Simulation summary

| crystal | space group | system | method | remark | result |
|---|---|---|---|---|---|
| 2H-tungsten diselenide | - | N dopant on a Se site next to a Se monovacancy (NSe–VSe), 2H polytype, experimental lattice parameters, -1 charge state, C1-symmetric | r²SCAN | the ground state's spin is unsure | mean N–W distance (defect N to 3 W neighbours) 2.011 Å; net integrated spin magnetization 0 μ_B |
| isolated Pt_ad on Ag(111) (biaxial tension, ε = 3%) | - | - | PBEsol | not checked against measurements | E_a for hopping along the fast-diffusion direction 0.070 eV |
| wurtzite AlN with 8.33% In and 8.33% Gd on the cation sublattice | - | zero stress, one Al40In4Gd4N48 special quasirandom structure (SQS) | r²SCAN+rVV10 | - | mean Bader charge on Al atoms 2.49 e; mean Bader charge on In atoms 1.55 e; mean Bader charge on Gd atoms 1.85 e; mean Bader charge on N atoms -2.36 e |
| ZrSiO4 | I41/amd | vacancy of Si, net spin 0 μB at charge -2 and 1 μB at charge -3, in a metastable form at charge -2 | HSE06 | one charge is never the lowest (negative U) | (−2/−3) thermodynamic transition level above the valence band edge 2.16 eV; (−2/−3) thermodynamic transition level below the conduction band edge 4.30 eV |
| subsurface interstitial F under the Mo/Si-terminated tetragonal MoSi2(110) surface | - | the most weakly bound atom of an adsorbed layer of 9.3 F atoms/nm² (5 per cell), with the others left on the surface, most stable site 2.15 to 4.3 Å deep | BEEF-vdW on rescaled rev-vdW-DF2 geometries | the same calculation in rev-vdW-DF2 missed its lab check on pure metals; metastable, as a structure with a displaced host atom lies lower; reference state: metastable, as a structure with a displaced host atom lies lower | energy relative to adsorbed F 4.78 eV |
| the aqueous reaction H2O2 + In(OH)2(NHInCl2(H2O))(H2O) → InCl2(OOH)(H2O) + In(OH)2(NH2)(H2O) | - | undissociated molecules at 1 mol/L in pure water, no explicit solvent | ωB97M-V/C-PCM//B3LYP-D4 | checked against only a few measurements | Gibbs free energy of reaction at 25 °C 22.3 kJ mol⁻¹ |
| AlN (aluminum nitride) | - | K dopant on an Al site (KAl), charge +1, spin 3/2, about C3v symmetry, nucleus: N with 4 Al at 1.86 to 1.90 Å, 2.77 Å from the atom with the most spin, mean of 6 alike | PBEsol on HSE06 geometries | a state with opposed spins is lower; the ground state is unsure | isotropic part of the nitrogen-14 hyperfine tensor 0.99 MHz; ¹⁴N anisotropic hyperfine constant b (A∥ = a + 2b) 1.06 MHz; ¹⁴N NQCC -0.04 MHz; spin density integrated over the atom's Voronoi cell 0.059 electrons |
| Al | Fm-3m | kink in the B step (close-packed, with a triangular microfacet) on the (111) surface, unreconstructed, from the vicinal (17 19 9) surface with kinks 12.8 Å apart and terraces 8.2 Å wide, mean over the Al atoms with 7 neighbours within 3.41 Å | PBEsol | - | outward relaxation perpendicular to the vicinal surface relative to the bulk-terminated position -0.08 Å; mean signed deviation of bond lengths from their bulk values -1.5 % |